Calculated properties

Q: What does DFT (LDA) give for TiNi4Ga (Cmmm)?
A: The formation energy is -0.33 eV atom⁻¹.